Simulation summary

With r2SCAN+rVV10, we obtain for C11H14ClNO3S (P-1) a mean net atomic charge of C from Bader analysis of 0.12 e, a mean net atomic charge of H from Bader analysis of 0.08 e, a mean net atomic charge of O from Bader analysis of -1.33 e, a mean net atomic charge of N from Bader analysis of -1.45 e, a mean net atomic charge of S from Bader analysis of 3.18 e and a mean net atomic charge of Cl from Bader analysis of -0.22 e.

Calculations on NiCo3Mn4 (I4/mmm) with DFT-r2SCAN yield a mean net atomic charge of Mn from Bader analysis of 0.51 e, a mean net atomic charge of Co from Bader analysis of -0.47 e and a mean net atomic charge of Ni from Bader analysis of -0.60 e.

With DFT-r2SCAN, we obtain for ZnAu2Ag2Cu (Pmc2_1) a mean net atomic charge of Cu from Bader analysis of 0.23 e, a mean net atomic charge of Ag from Bader analysis of 0.08 e, a mean net atomic charge of Au from Bader analysis of -0.47 e and a mean net atomic charge of Zn from Bader analysis of 0.54 e.

With DFT-r2SCAN, we obtain for Sn2MnHf6 (P-62m) a mean net atomic charge of Hf from Bader analysis of 0.95 e, a mean net atomic charge of Mn from Bader analysis of -2.07 e and a mean net atomic charge of Sn from Bader analysis of -1.81 e.

Calculations on Mo3WSe2S6 (P-6m2) with r2SCAN+rVV10 yield a mean net atomic charge of W from Bader analysis of 1.47 e, a mean net atomic charge of Mo from Bader analysis of 1.22 e, a mean net atomic charge of Se from Bader analysis of -0.50 e and a mean net atomic charge of S from Bader analysis of -0.69 e.

With r2SCAN+rVV10, we obtain for Al2Ba5Se8 (Cmce) a mean net atomic charge of Ba from Bader analysis of 1.46 e, a mean net atomic charge of Al from Bader analysis of 2.22 e and a mean net atomic charge of Se from Bader analysis of -1.47 e.

With DFT-r2SCAN, we obtain for CuPt3Ca2Si4 (P-4m2) a mean net atomic charge of Ca from Bader analysis of 1.42 e, a mean net atomic charge of Pt from Bader analysis of -1.93 e, a mean net atomic charge of Cu from Bader analysis of -0.13 e and a mean net atomic charge of Si from Bader analysis of 0.77 e.

With DFT-r2SCAN, we obtain for Ni5Ge3 (Cmmm) a mean net atomic charge of Ni from Bader analysis of -0.08 e and a mean net atomic charge of Ge from Bader analysis of 0.14 e.

Calculations on SrBa3Si8O8N8 (P1) with DFT-r2SCAN yield a mean net atomic charge of Ba from Bader analysis of 1.62 e, a mean net atomic charge of Sr from Bader analysis of 1.66 e, a mean net atomic charge of Si from Bader analysis of 3.23 e, a mean net atomic charge of O from Bader analysis of -1.62 e and a mean net atomic charge of N from Bader analysis of -2.42 e.

Calculations on InZnAg2Mg (P3m1) with DFT-r2SCAN yield a mean net atomic charge of Mg from Bader analysis of 1.55 e, a mean net atomic charge of Ag from Bader analysis of -0.92 e, a mean net atomic charge of Zn from Bader analysis of 0.03 e and a mean net atomic charge of In from Bader analysis of 0.26 e.

Calculations on NiCsS (C2/m) with r2SCAN+rVV10 yield a mean net atomic charge of Cs from Bader analysis of 0.74 e, a mean net atomic charge of Ni from Bader analysis of 0.25 e and a mean net atomic charge of S from Bader analysis of -0.99 e.

Calculations on Rb4Cl3F (Cmmm) with r2SCAN+rVV10 yield a mean net atomic charge of Rb from Bader analysis of 0.86 e, a mean net atomic charge of Cl from Bader analysis of -0.84 e and a mean net atomic charge of F from Bader analysis of -0.89 e.

Calculations on Ra3SiO5 (I4/mcm) with DFT-r2SCAN yield a mean net atomic charge of Ra from Bader analysis of 1.60 e, a mean net atomic charge of Si from Bader analysis of 3.27 e and a mean net atomic charge of O from Bader analysis of -1.62 e.

With DFT-r2SCAN, we obtain for HoWB4 (Pbam) a mean net atomic charge of Ho from Bader analysis of 1.68 e, a mean net atomic charge of W from Bader analysis of 0.80 e and a mean net atomic charge of B from Bader analysis of -0.62 e.

Calculations on C4H10Cl4NbS2 (P2_1) with r2SCAN+rVV10 yield a mean net atomic charge of Nb from Bader analysis of 2.11 e, a mean net atomic charge of C from Bader analysis of -0.12 e, a mean net atomic charge of H from Bader analysis of 0.09 e, a mean net atomic charge of S from Bader analysis of -0.06 e and a mean net atomic charge of Cl from Bader analysis of -0.59 e.

Calculations on Li3N2H4I (Cmc2_1) with DFT-r2SCAN yield a mean net atomic charge of Li from Bader analysis of 0.89 e, a mean net atomic charge of N from Bader analysis of -1.55 e, a mean net atomic charge of H from Bader analysis of 0.33 e and a mean net atomic charge of I from Bader analysis of -0.86 e.

Calculations on PtRuNi3 (P-1) with DFT-r2SCAN yield a mean net atomic charge of Ni from Bader analysis of 0.17 e, a mean net atomic charge of Ru from Bader analysis of 0.07 e and a mean net atomic charge of Pt from Bader analysis of -0.58 e.

Calculations on Pd2YCa (Fm-3m) with DFT-r2SCAN yield a mean net atomic charge of Ca from Bader analysis of 1.31 e, a mean net atomic charge of Y from Bader analysis of 1.66 e and a mean net atomic charge of Pd from Bader analysis of -1.49 e.

With DFT-r2SCAN, we obtain for ScNiSn3 (Cmmm) a mean net atomic charge of Sc from Bader analysis of 1.51 e, a mean net atomic charge of Ni from Bader analysis of -0.71 e and a mean net atomic charge of Sn from Bader analysis of -0.27 e.

With r2SCAN+U, we obtain for CuPtO4 (P21/c) a mean net atomic charge of Cu from Bader analysis of 1.43 e, a mean net atomic charge of Pt from Bader analysis of 1.88 e and a mean net atomic charge of O from Bader analysis of -0.83 e.

Calculations on VTe3 (P21/m) with r2SCAN+rVV10 yield a mean net atomic charge of V from Bader analysis of 1.13 e and a mean net atomic charge of Te from Bader analysis of -0.38 e.

With r2SCAN+U, we obtain for Fe2P3O12 (R-3c) a mean net atomic charge of Fe from Bader analysis of 2.10 e, a mean net atomic charge of P from Bader analysis of 3.91 e and a mean net atomic charge of O from Bader analysis of -1.33 e.

Calculations on Zn5Au2 (C2/c) with DFT-r2SCAN yield a mean net atomic charge of Au from Bader analysis of -0.97 e and a mean net atomic charge of Zn from Bader analysis of 0.39 e.

With r2SCAN+rVV10, we obtain for C10H6N2O2 (P-1) a mean net atomic charge of C from Bader analysis of 0.41 e, a mean net atomic charge of H from Bader analysis of 0.11 e, a mean net atomic charge of O from Bader analysis of -1.16 e and a mean net atomic charge of N from Bader analysis of -1.25 e.

With r2SCAN+rVV10, we obtain for BaAg2SiSe3S (Cm) a mean net atomic charge of Ag from Bader analysis of 0.34 e, a mean net atomic charge of Ba from Bader analysis of 1.50 e, a mean net atomic charge of Si from Bader analysis of 2.37 e, a mean net atomic charge of Se from Bader analysis of -1.10 e and a mean net atomic charge of S from Bader analysis of -1.25 e.

With r2SCAN+U, we obtain for CoLa2GeO6 (P2_1/c) a mean net atomic charge of La from Bader analysis of 2.16 e, a mean net atomic charge of Co from Bader analysis of 1.40 e, a mean net atomic charge of Ge from Bader analysis of 2.51 e and a mean net atomic charge of O from Bader analysis of -1.37 e.

With r2SCAN+rVV10, we obtain for PbBaSiS4 (P2_1/m) a mean net atomic charge of Ba from Bader analysis of 1.53 e, a mean net atomic charge of Pb from Bader analysis of 1.15 e, a mean net atomic charge of Si from Bader analysis of 2.71 e and a mean net atomic charge of S from Bader analysis of -1.35 e.

With r2SCAN+rVV10, we obtain for C12H14O6 (P2_1/c) a mean net atomic charge of C from Bader analysis of 0.45 e, a mean net atomic charge of H from Bader analysis of 0.13 e and a mean net atomic charge of O from Bader analysis of -1.20 e.

With r2SCAN+rVV10, we obtain for Cs8Br4Cl3 (C2/m) a mean net atomic charge of Cs from Bader analysis of 0.79 e, a mean net atomic charge of Br from Bader analysis of -0.84 e and a mean net atomic charge of Cl from Bader analysis of -0.87 e.

Calculations on Ni5Ge2 (P6_3cm) with DFT-r2SCAN yield a mean net atomic charge of Ni from Bader analysis of -0.05 e and a mean net atomic charge of Ge from Bader analysis of 0.13 e.

With DFT-r2SCAN, we obtain for GaZn3Ba3 (C2/m) a mean net atomic charge of Ba from Bader analysis of 1.06 e, a mean net atomic charge of Zn from Bader analysis of -0.80 e and a mean net atomic charge of Ga from Bader analysis of -0.79 e.

With DFT-r2SCAN, we obtain for In2Zn2Y3 (C2/m) a mean net atomic charge of Y from Bader analysis of 1.56 e, a mean net atomic charge of Zn from Bader analysis of -0.81 e and a mean net atomic charge of In from Bader analysis of -1.53 e.